First-principles data

cyclo[CH2CH2CH2CH2CH2CH2CH2CH](ads) on Ir(100); optB88-vdW//rev-vdW-DF2 (remark: the same calculation in rev-vdW-DF2 missed its lab check); formation energy with CH4(g) and H2(g) as reference states 4.87 eV
interstitial O near the interface of SiO2 on the polar faces of GaN, 0.8 Å into the amorphous SiO2 from interface 1, the Ga face, (0001), of GaN against SiO2, bonded to 2 Ga + 1 Si at charge +1, bonded to 1 Ga + 1 Si at charge -2, Fermi level at the VBM of GaN, against O2 molecules; HISS (remark: one site in one model; the defect moves or rebonds away from this site; not checked against measurements); defect formation energy in charge state +1 -0.93 eV; defect formation energy in charge state 0 -0.14 eV; defect formation energy in charge state -1 2.60 eV; defect formation energy in charge state -2 5.04 eV
SiHCl2 adsorbed on a silicon-terminated NbSi2(10-12) slab precovered with 16.3 fluorine atoms per nm², lateral cell area: 1.53 nm²; r²SCAN+rVV10//rev-vdW-DF2 (remark: the same calculation in rev-vdW-DF2 missed its lab check on clean surfaces; the surface itself rearranges; the layer rearranges into a higher form than its reference, and a lower one may exist; an adsorbed state may be short-lived; the layer has a lower arrangement that the search missed; may include a further rebuilding of the surface); reaction energy to form it from the gases HCl, SiH4 and H2 -0.68 eV; weakening of adsorption relative to the clean surface (positive if weaker) 1.90 eV
O vacancy near the amorphous La2O3/amorphous HfO2 interface, with the Fermi level at the a-La2O3 VBM and O2 molecules as reference state, 1.3 Å into a-HfO2 from interface 1, bonds to 3 hafnium and 1 lanthanum; HISS (remark: one site in one model; not converged with the cell's size; not checked against measurements); defect formation energy in charge state -2 16.35 eV